Simulation summary

Q: What does DD-PBE0 on HSE06 geometries give for N on O's site next to a vacancy of La in hexagonal La2O3 (space group P-3m1) (charge +1, spin 1/2, on the O site with 4 La at a mean 2.39 Å, about C1 symmetry, nucleus: La with 7 O at 2.30 to 2.78 Å, 3.73 Å from the atom with the most spin) (remark: the isotropic part lacks core polarization)?
A: The isotropic part of the ¹³⁹La hyperfine tensor is 19.4 MHz and the ¹³⁹La dipolar hyperfine term A_dip (A∥ = A_iso + 2A_dip) is 2.50 MHz.